Within HISS+SOC, PdSr₂O₄ [Pbam] is found to have a computed electronic band gap of 3.06 eV. Cs₂GeCl₄Br₂ [I4/mmm] was studied in DFT-HSE06, where its computed electronic band gap equals 3.03 eV. Within DFT-HSE06, a neutral Cdᵢ center in Zn₂Cd₄Se₅Te [Cm] (36-atom cell, from the pure elements) (remark: doubtful: it includes the strain energy of another functional's geometry) is found to have an E_form of 2.44 eV. In experiments on undoped HfS3 (ZrSe3 type, P21/m), the optical gap is 1.95 eV (diffuse reflectance spectroscopy). A Ru(S) center (site 2 of 3) in HfS₃ [P2₁/m] (8.33% Ru) was studied in vdW-DF2, where its computed largest Eg near the Fermi energy equals 0.426 eV and its computed energy gap between occupied and unoccupied states equals 0.426 eV. Within DFT-r2SCAN, a 2D sheet of TiP₂O₆F₂ [P3̄m1] (3 layers) is found to have a hole effective mass mh* harmonically averaged over directions of 1.285 m_e. Within DFT-r2SCAN, a neutral V(C) center (site 2 of 3) in MoHf₄C₅ [R3̄m] (30-atom cell) is found to have a density of states within about 0.4 eV of the Fermi energy of 0.274 states/eV per atom. A slab model of the (010) surface of NiCdF₄ (about 10 Å thick ({110} on the underlying tetragonal axes), with H for the outermost F) was studied in DFT-HSE06 (remark: doubtful), where its computed electronic band gap equals 1.72 eV. Sb substituting for Mg in Mg2AgInS4 [I-42m] (1 in 10) was studied in DFT-r2SCAN, where its cell length a equals 5.801 Å, its cell parameter along the c axis equals 11.46 Å, its avg. dopant–NN distance (4 neighbors) equals 2.730 Å and its relative change in volume per atom equals 2.065 %. The (110) surface of Zr4TiIn5 [P4/mmm] (4.4 Å film) was studied in DFT-r2SCAN, where its mean nearest-neighbour distance equals 3.038 Å, its height difference between the highest and lowest nuclei in the film equals 2.272 Å and its minimum atomic pair distance r_min equals 2.839 Å. Within DFT-r2SCAN, a P(Ge) center (site 1 of 5) in Sn₃Si₃CGe₅ [Cm] (1 in 15) is found to have a cell length a of 13.16 Å, a lattice parameter b of 4.006 Å, a cell parameter along the c axis of 11.27 Å, an avg. dopant–NN distance (4 neighbors) of 2.498 Å and a relative change in volume per atom of -0.450 %. NiSrGe₃ [I4mm] was studied in TM, where its density of states within about 0.2 eV of the Fermi energy equals 0.341 states/eV per atom. CaBa₃Te₃Se [Amm2] was studied in DFT-r2SCAN (remark: doubtful), where its electron band mass equals 0.39 m_e.